Within HISS, an N vacancy in the near-interface region of Si$_3$N$_4$ on polar-face GaN (1.2 Å into the amorphous Si3N4 from interface 1, the Ga face, (0001), of GaN against Si3N4, total charge +2, reaction: H in the N vacancy → the vacancy + H on a nearby anion) (remark: one path at one site in one model; a higher saddle may be missing; more than one step, with one saddle converged; not checked against measurements) is found to have a forward barrier of 2.61 eV. Within scalar-relativistic MP2, the S + Au system (two neutral atoms in free space) (lowest electronic state found, relative to the separate atoms) (remark: not checked against measurements) is found to have an interaction energy (0.45 Å apart) of 2456.3 eV, an interaction energy (0.5 Å apart) of 1777.5 eV, an interaction energy (0.6 Å apart) of 994.3 eV, an interaction energy (0.7 Å apart) of 591.8 eV, an interaction energy (0.8 Å apart) of 358.3 eV and an interaction energy (0.9 Å apart) of 217.7 eV. Within ωB97M-V//ωB97X-D3(BJ), the gas-phase dissociative ionization e⁻ + Rh(hfac)(CO)2 → Rh(hfac)(CO)⁺ + CO + 2 e⁻ (hfac: hexafluoroacetylacetonato) (remark: not checked against measurements) is found to have a thermochemical threshold energy at 0 K of 10.40 eV. Within GGA-PBEsol, Mg-doped Σ9 (114)[1$\bar{1}$0] symmetric tilt grain boundary in bcc Mo (one solute atom per 0.84 nm²) (remark: only its sign in r2SCAN was checked against measurements) is found to have a Rice-Wang change in the work of separation per solute atom (negative if embrittling) (solute at its most stable site on either fracture surface) of -1.06 eV. the antipolar Pbca polymorph of HfO$_2$ co-substituted with aluminum (6.25% of metal sites) and yttrium (6.25% of metal sites) and compensated by oxygen vacancies (3.12% of oxygen sites) (stress-free, one quasi-random Hf28Al2Y2O62 cell) was studied in r2SCAN+rVV10, where its effective coordination number of Al equals 5.4, its mean bond length of Al equals 1.930 Å, its effective coordination number of Hf equals 6.6, its mean bond length of Hf equals 2.122 Å, its effective coordination number of Y equals 6.3 and its mean bond length of Y equals 2.264 Å. Within B2GP-PLYP-D3(BJ)//ωB97X-D3(BJ), the F-loss channel forming GeH$_3$⁻ in DEA to gaseous GeH$_3$F (remark: not checked against measurements) is found to have a thermochemical threshold energy at 0 K of 3.83 eV. dissociation of adsorbed HCHO into CH$_2$* and O* on Si-terminated TaSi$_2$(10$\bar{1}$2) was studied in optB88-vdW//rev-vdW-DF2 (remark: not checked against measurements; the surface itself rearranges), where its reaction energy (each species adsorbed separately) equals -1.37 eV. Within r²SCAN, F on O's site next to N on O's site in β-Ga2O3 (space group C2/m) (in its lowest form at each charge) (remark: the pair may not be bound; not checked against measurements) is found to have a lowest principal value of the elastic dipole (positive if it expands the crystal) (charge +2, Fermi level at the valence band top) of -4.4 eV, a middle principal value of the elastic dipole (positive if it expands the crystal) (charge +2, Fermi level at the valence band top) of 8.5 eV and a highest principal value of the elastic dipole (positive if it expands the crystal) (charge +2, Fermi level at the valence band top) of 10.2 eV. the RhH(PF$_3$)* → RhH* + PF$_3$* step on Si-terminated RhSi(011), MnP prototype, with b < a < c was studied in harmonic transition-state theory on r2SCAN+rVV10//rev-vdW-DF2 (remark: the same calculation in rev-vdW-DF2 missed its lab check on barriers), where its log10 of the forward rate constant in s⁻¹ (200 °C) equals -4.4, its log10 of the forward rate constant in s⁻¹ (300 °C) equals -1.5, its log10 of the forward rate constant in s⁻¹ (400 °C) equals 0.6 and its log10 of the backward rate constant in s⁻¹ (300 °C, per site at unit coverages) equals 5.1. Sb_4 cluster on 1L-WSe$_2$ (lowest form found, unreacted with the surface) was studied in rev-vdW-DF2 (remark: the same calculation in r2SCAN+rVV10 missed its lab check), where its binding energy per atom against isolated adatoms (positive if bound) equals 2.26 eV, its energy to detach one atom as an isolated adatom equals 3.64 eV, its binding energy per atom against free atoms (positive if bound) equals 2.56 eV and its energy to split into adsorbed clusters of 2 and 2 atoms equals 2.91 eV. Within ωB97M-V//ωB97X-D3(BJ), SiH(OH)$_2$⁺ formation via neutral loss of OH from SiH(OH)$_3$⁺ in the gas phase (remark: not checked against measurements) is found to have a dissociation energy at 0 K of 1.90 eV. An O atom (bonded to 3 In and 1 Ga; 3.47 Å from the defect) at an O vacancy (charge +2; the missing O was bonded to 2 In and 2 Zn; nearest metals Zn at 2.3 Å, In at 2.5 Å, Zn at 2.6 Å, In at 3.1 Å and In at 3.3 Å) in a-InGaZnO (In:Ga:Zn = 4:2:3) was studied in HSE06 on r2SCAN geometries (remark: such values missed their lab check; a learned potential made the glass), where its quadrupole coupling C_Q of ¹⁷O equals -3.32 MHz. Within PBE0-D3(BJ), gaseous RhCp(CO)(PF3) is found to have a shortest Rh-C distance (centre to ligand) of 1.845 Å, a longest Rh-C distance (centre to ligand) of 2.286 Å, a Rh-P distance (centre to ligand) of 2.127 Å, an intrinsic atomic orbital charge on the central Rh of 0.36 e and a Bader charge on the central Rh of 0.26 e. the gas-phase reaction BCl2(NEt2) → BCl2(NHEt) + C2H4 was studied in CCSD(T)//PBE0-D3(BJ) (remark: not checked against measurements), where its activation enthalpy at 298 K (one step) equals 347.7 kJ/mol. the aqueous cleavage of the Si-Si bond of SiH3-SiH3 (a cluster model of silicon) by two HF (3 further explicit waters, etchant at 1 mol/L, its parts already together, direct path with no adduct) was studied in LC-ωPBE-D3(BJ)/SMD//B3LYP-D4 (remark: this method missed its lab check; the change with temperature is unreliable), where its log10 of the Eyring rate per bond in s⁻¹ (80 °C, 1 mol/L of preassociated etchant) equals -8.0. Cl$_\text{C}$ in 4H-SiC (4H polytype, charge +2, spin 1/2, on the hexagonal site of C, about Cs symmetry, nucleus: C with 4 Si at 1.83 to 1.90 Å, 1.83 Å from the atom with the most spin, mean of 2 alike) was studied in DD-PBE0 on HSE06 geometries, where its isotropic ¹³C hyperfine coupling a equals 14.4 MHz, its axial ¹³C hyperfine coupling b (A∥ = a + 2b) equals 2.21 MHz and its net spin on the atom (in its Voronoi cell) equals 0.026 electrons.